Calculated properties

At the DFT-LDA level, YScNi2Bi2 [No. 115] shows an energy of mixing from YNiBi and ScNiBi in the F-43m structure of 15.44 meV/atom.